First-principles data

[r2SCAN+rVV10] K2Ag2SnSe4 in P2/c, (11-1) surface: surface energy per unit area = 0.4 J m⁻²
[r2SCAN] La4NiRh3 in Pmm2, no. 25: shear elastic modulus = 19 GPa, elastic modulus (E) = 51 GPa
[HSE06] Mn2Ti3O8 in P4_332, no. 212: calculated Eg (direct) = 3.91 eV, crystallographic density Dx = 4.08 g/cc, energy relative to competing phases = 8 meV per atom
[r2SCAN+DMFT at 600 K with a fixed double counting] CaLuMn4Si4 in P4/mmm, no. 123, double counting: fixed, kelvin: 600: share of the density of states projected onto magnetic ions at the poorer gap edge in dynamical mean-field theory (0 if there is no gap or a wide band sets it) = 0.00 %
[PBEsol] V6W3Mo in P2_1/m, no. 11: crystallographic density Dx = 11.38 g/cc, energy relative to competing phases = 5 meV per atom, total density of states (TDOS) at EF = 1.09 per eV per atom
[r2SCAN] Sr2Rh2Al in C2/c, no. 15: enthalpy of formation = -0.5 eV/atom
[r2SCAN+rVV10] Cs2ZnTe in Fm-3m, no. 225: net magnetization = 0.0 μB per atom
[r2SCAN] Ba2CoH6 in Fm-3m, no. 225: atomic volume = 13 A^3/atom
[r2SCAN+U] CoMnV4O12 in C2, no. 5: bulk modulus B = 59 GPa
[HSE06] K2Pb3MnO8 in R3m, no. 160: enthalpy of formation = -1.1 eV/atom
[r2SCAN] beta-DyAl3: enthalpy of formation = -0.5 eV/atom
[r2SCAN] L21 Cu2MnAl, (211) slab: surface energy per unit area = 1.8 J m⁻²